Task: estimate the r2SCAN+rVV10 result for Ba2Cu2UTe5 in C2/m.
Answer: abs(m_spin) on U (SOC) 2.08 μB